V2CuAl3 (P63/mmc) by r²SCAN → mean Bader charge (V) 0.59 e, mean Bader charge (Cu) -2.71 e
Ba4AgCuO6 (Cmcm) by r2SCAN+U → field gradient Vzz (Ag) -18.7 ×10²¹ V/m², field gradient's asymmetry (Ag) 0.11, field gradient Vzz (Cu) -6.39 ×10²¹ V/m², field gradient's asymmetry (Cu) 0.41, quadrupole coupling size (Cu) 34.0 MHz, highest NQR line (Cu) 17.5 MHz
Bi2NiHfO6 (P21/c) by r2SCAN+U → magnetic moment 0.00 μB per atom
CaPt2Ga2 (P4/nmm) by r²SCAN → mean Bader charge (Ca) 1.46 e, mean Bader charge (Pt) -1.23 e, mean Bader charge (Ga) 0.50 e
Sr2RhIr3Ga4 (P-4m2) by r²SCAN → permittivity at 633 nm (ε1) -4.3, permittivity at 633 nm (ε2) 24
Mg3BiN (Pm-3m) by r²SCAN → elastic constant (C11) 144 GPa, elastic constant (C12) 49.2 GPa, elastic constant (C44) 73.9 GPa
ScZr2Ir2 (Cmcm) by r²SCAN → log moment slope with log volume 2.76, hydrostatic bulk modulus 157 GPa
Cs5AuBi2 (R-3m) by HSE06 → calculated band gap 1.06 eV
Mg3Nb2O8 (Cmce) by r2SCAN shifted to the HSE06 gap → refractive index at long wavelengths 1.90, electronic permittivity 3.61, refractive index at 589 nm 1.93, birefringence at long wavelengths 0.031, birefringence at 589 nm 0.033, Abbe number 41
CaScPdPt (F-43m) by r²SCAN → interband ε2 (0.5 eV) 50, interband ε2 (0.75 eV) 23, interband ε2 (1 eV) 29, interband ε2 (1.25 eV) 21, interband ε2 (1.5 eV) 14, interband ε2 (2 eV) 9.7
Y3Ni6Ge2 (Im-3m) by r²SCAN → bulk modulus 122 GPa
BaNi2Sn2 (C2/m) by r²SCAN → nearest neighbours (Ni–Sn) 2.52 Å, nearest neighbours (Ba–Ni) 3.25 Å